Calculated properties

At the the Bethe-Salpeter equation for an X-ray absorption spectrum (on r2SCAN's bands) level, CuHg$_2$BS$_4$ (I$\bar{4}$, no. 82) shows a σ$_{abs}$ at the first S K-edge XAS peak (BSE) of 0.23 Mb.
According to the Bethe-Salpeter equation for an X-ray absorption spectrum (on r2SCAN's bands), AsSeS (C2/m, no. 12) has a σ$_{abs}$ at the first S K-edge XAS peak (BSE) of 0.48 Mb.
At the the Bethe-Salpeter equation for an X-ray absorption spectrum (on r2SCAN's bands) level, Na$_3$BS$_3$ (C2/c, no. 15) shows a σ$_{abs}$ at the first S K-edge XAS peak (BSE) of 0.09 Mb.
At the the Bethe-Salpeter equation for an X-ray absorption spectrum (on r2SCAN's bands) level, Cu$_2$MgIn$_2$S$_5$ (Cm, no. 8) (remark: at one of S's 5 sites) shows a σ$_{abs}$ at the first S K-edge XAS peak (BSE) of 0.28 Mb.
According to the Bethe-Salpeter equation for an X-ray absorption spectrum (on r2SCAN's bands), AlPSe2S2 (P222) has a σ$_{abs}$ at the first S K-edge XAS peak (BSE) of 0.29 Mb.
At the the Bethe-Salpeter equation for an X-ray absorption spectrum (on r2SCAN's bands) level, Dy$_3$CuSiS$_7$ (P6$_3$, no. 173) (remark: at one of S's 3 sites) shows a σ$_{abs}$ at the first S K-edge XAS peak (BSE) of 0.22 Mb.
At the the Bethe-Salpeter equation for an X-ray absorption spectrum (on r2SCAN's bands) level, ScSbS$_3$ (P2$_1$/m, no. 11) (remark: at one of S's 3 sites) shows a σ$_{abs}$ at the first S K-edge XAS peak (BSE) of 0.31 Mb.
According to the Bethe-Salpeter equation for an X-ray absorption spectrum (on r2SCAN's bands), stannite CuZn2InS4 (I-42m) has a σ$_{abs}$ at the first S K-edge XAS peak (BSE) of 0.23 Mb.